Formula; Case; Theory; Remark; Shortest Pt–Pt bond length [Å]; Longest Pt-Pt bond distance [Å]; Pt–C bond length to the adsorbate [Å]
pristine platinum (111) substrate; "surface Pt atom (bonded to 9 Pt, and to C of the adsorbate; 0.2 Å above the adsorbate-free surface's top heavy atom) beside the adsorbed product of the step GaMe3 → GaMe2* + Me*, adsorbed at a surface density of 0.94 × 10¹⁴ per cm²"; r2SCAN+rVV10; "the program warned about the relaxation's electronic state; the product may have lower forms"; 2.77; 2.93; 2.05